Simulation summary

[r2SCAN+rVV10] otherwise H-covered GaN(0001), reaction B(C2H5)3(g) + NH2* → NH(B(C2H5)2)* + C2H6(g) (exchange with a surface group; the two bonds swap partners) at a surface Ga atom, H on three top atoms in four, a neighbouring Ga bears H, 1.05 nm² cell (remark: not checked against measurements; the surface rearranged as it relaxed): pre-reaction adsorption energy, negative when bound = -1.12 eV, net reaction energy including product desorption, from separated reactants to separated products = -0.99 eV, ΔE_rxn from the separated reactants to the adsorbed products, prior to desorption = -1.54 eV, energy cost of desorbing the gaseous product from the surface = 0.55 eV
[r2SCAN] molybdenum (Im-3m), (100) cleavage through a layer of substitutional Rh on Mo sites, Rh areal density 2.52 nm⁻², i.e. 1 per 4 in-plane primitive cells, uncharged cell, interlayer spacing 1.58 Å at the cut (remark: r2SCAN probably overstates the clean faces' magnetism): cohesive stress at a rigid separation of 0.25 Å = 26.5 GPa, cohesive stress at a rigid separation of 0.45 Å = 35.6 GPa, cohesive stress at a rigid separation of 0.65 Å = 38.6 GPa, cohesive stress at a rigid separation of 0.9 Å = 36.4 GPa, cohesive stress at a rigid separation of 1.4 Å = 26.4 GPa, cohesive stress at a rigid separation of 2.2 Å = 11.8 GPa
[optB86b-vdW on r2SCAN geometries] Ti2AlC (P63/mmc), vacancy-mediated Cd diffusion, replacing aluminum, with an aluminum-site vacancy as its partner (remark: not checked against measurements; activation energies built on it missed their lab check): migration barrier within the (001) plane = 0.79 eV, E_saddle,max (solute hops) − E_min (solute–vacancy pair) = 0.54 eV
[HSE06] α-molybdic oxide, point defect B_{Mo}, each chemical potential set to the energy per atom of the pure element (remark: a hybrid suits this metal reservoir poorly; not checked against measurements): ΔEf(q = -3) with the Fermi energy at the VBM = 12.17 eV
[r2SCAN with a full core hole] amorphous In-Zn oxide (In:Zn = 1:5), O atom (neighbours Zn at 1.96 Å (which has 4 O), Zn at 1.96 Å (4 O), Zn at 2.00 Å (4 O), Zn at 2.08 Å (5 O)), defect-free, quenched sample 5, 1 eV broadening, energy scale calibrated to ZnO's measured peak (remark: such values missed their lab check; a learned potential made the glass): O K-edge absorption onset at a cross section of 0.25 Mb = 532.17 eV, E_centroid (O K-edge XAS, 528–548 eV) = 538.48 eV, location of the 1st of 2 maxima in the O K-edge absorption cross-section = 535.2 eV, energy of the 2nd of 2 peaks in the O K-edge XANES = 543.1 eV
[r2SCAN] amorphous Ga-Zn oxide (Ga:Zn = 5:1), Ga atom (bonded to 4 O; 3.32 Å from the defect) at interstitial H (charge +1; as a hydroxyl; nearest metals Ga at 2.3 Å, Ga at 2.3 Å, Ga at 2.5 Å, Ga at 3.3 Å and Ga at 3.3 Å) (remark: not checked against measurements; a learned potential made the glass; without the cell's charged background, about 0.2 eV higher per unit of positive charge; with the core hole its sign may differ): Ga 1s BE shift (initial state only) vs. mean Ga BE of the defect-free film = 0.09 eV, initial-state gallium 1s core-electron binding energy minus that of the same atom without the defect = 0.28 eV
[ωB97M-V/SMD//B3LYP-D4] the aqueous cleavage of the Si-N bond of SiF3-NHSi(NH2)3 (a cluster model of silicon nitride) by HF2⁻, 3 further explicit waters, etchant at 1 mol/L, associative path (remark: this method missed its lab check; another path, with a much lower barrier, may be taken instead; ωB97M-V's Si-N barriers are far below those from measured etch rates): gas-phase electronic energy component of the Gibbs free energy of activation at 25 °C = -1.6 kJ mol⁻¹, solvation part of ΔG_act (continuum model, T = 25 °C) = 54.1 kJ mol⁻¹, zero-point vibrational energy (ZPVE) contribution to the Gibbs energy of activation at 25 °C = -7.4 kJ mol⁻¹, thermal enthalpy contribution to the Gibbs free energy of activation at 25 °C = 0.3 kJ mol⁻¹, −TΔ‡S (25 °C) = -2.4 kJ mol⁻¹
[LAK on r2SCAN geometries] amorphous Ga-Zn-O with Ga:Zn = 2:1, O atom (neighbours Ga at 1.79 Å (which has 4 O), Ga at 1.82 Å (4 O), Zn at 2.10 Å (5 O); 3.01 Å from the defect) at an O vacancy (charge +2; the missing O was bonded to 3 Ga; nearest metals Ga at 2.0 Å, Ga at 2.5 Å, Ga at 3.1 Å, Ga at 3.5 Å and Ga at 3.5 Å) (remark: such values missed their lab check; a learned potential made the glass; the sign means little, as η is near 1): ¹⁷O quadrupole coupling constant (C_Q) = 4.71 MHz, asymmetry parameter η of the electric field gradient tensor = 0.99
[r2SCAN+rVV10] short-circuited Mo(110)/ZrO2(001)/Mo(110) capacitor with a polar Pca2_1 film, 8 cation planes thick, bcc Mo strained to fit the film, abrupt single-domain model, polarization counted from cubic fluorite, with 1 O removed for each outermost cation at its top interface, polarized away from the top interface (remark: the same calculation in HSE06 missed its lab check): conduction-band offset from the electrode Fermi level (P away from the interface) = 1.20 eV, electron SBH at the interface on the head side of the polarization vector = 1.41 eV, hole Schottky barrier height with polarization pointing away from the interface = 3.21 eV, p-type Schottky barrier with polarisation pointing towards the interface = 3.01 eV
[ωB97M-V/SMD//B3LYP-D4] the aqueous cleavage of the In-P bond of In(OH)2(H2O)-PH2 (a cluster model of InP) by HF, 6 further explicit waters, etchant at 1 mol/L, a path on which the metal first binds the new group (remark: this method missed its lab check; includes the metal's uptake of water; the metal may hold too few waters): Eel(reactant complex) − Eel(separated reactants) = -117.3 kJ mol⁻¹, ΔE_elec(TS1), H transfer, referenced to separated reactants = -33.9 kJ mol⁻¹, electronic energy of the first intermediate relative to the separated reactants (with the bond whole and no new group other than water on the metal) = -84.8 kJ/mol, electronic energy of the second transition state relative to the separated reactants (In-F forms and In-O breaks) = -57.8 kJ/mol, electronic energy of IM2 (uncleaved, with a new non-water group attached to the metal) relative to the sum of the isolated reactant energies = -92.2 kJ mol⁻¹, Eel(product complex) − Eel(separated reactants) = -88.1 kJ mol⁻¹
[DD-PBE0 on HSE06 geometries] alpha-quartz silicon(IV) oxide (P3221), point defect Pb_{Si}, charge -1, spin 1/2, about C1 symmetry, nucleus: O with 1 Si at 1.57 Å and 1 Pb at 2.11 Å, 2.11 Å from the atom with the most spin: ¹⁷O A_iso = -69.3 MHz, anisotropic part b of the ¹⁷O hyperfine interaction (A∥ = a_iso + 2b) = -9.60 MHz, CQ(¹⁷O) = -4.62 MHz, integrated spin magnetization in the atom's Voronoi volume = 0.056 electrons
[r2SCAN-D4//ωB97X-D3(BJ)] gas-phase ligand-exchange reaction Ti(CH3)Cl3 + SiCl4 → TiCl4 + SiCl3CH3 (remark: not checked against measurements): ΔH‡(298 K) relative to separated reactants on the singlet surface = 137.9 kJ mol⁻¹
[r2SCAN+rVV10] Ge4Se3S (P-1), P on Se's site, an ordered alloy, on the 2i site with 3 Ge neighbours at a mean 2.56 Å: Bader charge of the P atom in charge state -1 = -0.81 e
[r2SCAN-D4/SMD//B3LYP-D4] Zn-Te hydrolysis step in acidic wet etching of ZnTe (modeled by the Zn(OH)(H2O)2-TeH cluster) with aqueous H3O⁺, extra explicit H2O: 3, etchant: 1 mol/L, reaction type: hydrolysis (remark: this method missed its lab check; the metal has fewer neighbors than in many solids, so may react far more easily than its film; the metal may hold too few waters; ωB97M-V's barriers on metals are below measured ones): Gibbs free energy barrier at 25 °C (largest rise from the reactants or any preceding minimum) = 43.7 kJ mol⁻¹, log₁₀(k_TST/s⁻¹) per bond (25 °C, [etchant] = 1 M) = 5.1
[r2SCAN] amorphous InGaZnO_x (In/Ga/Zn molar ratio 2/1/2), In atom (bonded to 6 O at 2.06 to 2.41 Å), undefected host, quenched structure no. 5 (remark: such values missed their lab check, which had only other elements; a learned potential made the glass): C_Q(¹¹⁵In) = 230 MHz, asymmetry parameter η of the electric field gradient tensor = 0.71
[r2SCAN+rVV10] (2×2)-O/Ru(0001), 0.25 ML in hcp hollow sites, gain peak (mostly the symmetric C-H stretch of CH3 bonded to C) in the infrared difference spectrum (after less before, reacting groups only, field normal to the surface, 20 cm-1 line width) of the step ZnEt2 → ZnEt* + Et*, lateral cell size 1.0 nm² (remark: not checked against measurements; the product may have lower forms): IR intensity gained per cell (single-line equivalent at equal height) = 6.6 km/mol